Task: estimate the DFT-PBEsol result for CoNiW2Sb4 (cobalt nickel tungsten antimonide) in P-3m1.
Answer: single-crystal elastic constant C33 250.6 GPa, single-crystal elastic constant C44 127.3 GPa, isotropic Poisson ratio (VRH) 0.290, isotropic aggregate VP 4.773 km/s, aggregate shear-wave velocity VS 2.595 km/s and elastic Debye temperature θD 328.0 K

Task: estimate the DFT-PBEsol result for BaScCu2Ge2 (barium scandium copper germanide) in P-3m1.
Answer: single-crystal elastic constant C33 116.8 GPa, single-crystal elastic constant C44 36.92 GPa, polarization-averaged intraband plasma energy 3.227 eV, free-carrier plasma energy in the ab plane 3.519 eV, Drude ħω_p (c-axis component) 2.545 eV and (ρλ)_avg over directions 23.67 10⁻¹⁶ Ω m²

Task: estimate the DFT-PBEsol result for AuHf4SiC2 in P-6m2.
Answer: single-crystal elastic constant C33 307.6 GPa, single-crystal elastic constant C44 69.61 GPa, isotropic Poisson ratio (VRH) 0.294, isotropic aggregate VP 4.703 km/s, aggregate shear-wave velocity VS 2.542 km/s and elastic Debye temperature θD 338.1 K

Task: estimate the DFT-PBEsol result for SrZn2Pd3 intermetallic in P6/mmm.
Answer: single-crystal elastic constant C33 209.2 GPa, single-crystal elastic constant C44 51.11 GPa, Γ-point frequency of the computational cell's topmost phonon branch 254.8 cm-1, isotropic Poisson ratio (VRH) 0.291, isotropic aggregate VP 4.627 km/s and aggregate shear-wave velocity VS 2.511 km/s

Q: What does DFT-PBEsol give for NbRu5 in P-62m?
A: The single-crystal elastic constant C33 is 596.6 GPa, the single-crystal elastic constant C44 is 165.2 GPa, the polarization-averaged intraband plasma energy is 5.193 eV, the free-carrier plasma energy in the ab plane is 4.780 eV, the Drude ħω_p (c-axis component) is 5.932 eV and the (ρλ)_avg over directions is 7.357 10⁻¹⁶ Ω m².

Task: estimate the DFT-PBEsol result for V3Nb3C2N4 in P3m1.
Answer: single-crystal elastic constant C33 507.5 GPa, single-crystal elastic constant C44 160.2 GPa, isotropic Poisson ratio (VRH) 0.282, isotropic aggregate VP 8.419 km/s, aggregate shear-wave velocity VS 4.636 km/s and elastic Debye temperature θD 721.1 K

Q: What does DFT-PBEsol give for Y3OsZn2 intermetallic in P4/mmm?
A: The single-crystal elastic constant C33 is 101.0 GPa, the single-crystal elastic constant C44 is 51.01 GPa, the isotropic Poisson ratio (VRH) is 0.297, the isotropic aggregate VP is 4.185 km/s, the aggregate shear-wave velocity VS is 2.250 km/s and the elastic Debye temperature θD is 271.4 K.

Q: What does DFT-PBEsol give for LuGe2TaO8 in I-4?
A: The single-crystal elastic constant C33 is 303.5 GPa, the single-crystal elastic constant C44 is 67.38 GPa, the isotropic Poisson ratio (VRH) is 0.326, the isotropic aggregate VP is 6.296 km/s, the aggregate shear-wave velocity VS is 3.201 km/s and the elastic Debye temperature θD is 490.2 K.

Task: estimate the DFT-PBEsol result for CaBi2HfO6 (calcium bismuth hafnium oxide) in R3.
Answer: single-crystal elastic constant C33 109.9 GPa, single-crystal elastic constant C44 37.06 GPa, isotropic Poisson ratio (VRH) 0.345, isotropic aggregate VP 4.053 km/s, aggregate shear-wave velocity VS 1.972 km/s and elastic Debye temperature θD 269.3 K

Q: What does DFT-HSE06 give for Ti2N2O in I4/mmm?
A: The single-crystal elastic constant C33 is 283.7 GPa, the single-crystal elastic constant C44 is 31.75 GPa and the isotropic Poisson ratio (VRH) is 0.373.

Task: estimate the DFT-PBEsol result for LaTi2Zn intermetallic in P4/mmm.
Answer: single-crystal elastic constant C33 103.6 GPa, single-crystal elastic constant C44 24.62 GPa, polarization-averaged intraband plasma energy 3.450 eV, free-carrier plasma energy in the ab plane 3.822 eV, (ρλ)_avg over directions 14.67 10⁻¹⁶ Ω m² and bulk resistivity × MFP, basal plane 12.25 10⁻¹⁶ Ω m²

Q: What does DFT-PBEsol give for Nb2Ti3Ir intermetallic in R-3m?
A: The single-crystal elastic constant C33 is 308.9 GPa, the single-crystal elastic constant C44 is 76.95 GPa, the isotropic Poisson ratio (VRH) is 0.324, the isotropic aggregate VP is 5.603 km/s, the aggregate shear-wave velocity VS is 2.861 km/s and the elastic Debye temperature θD is 375.5 K.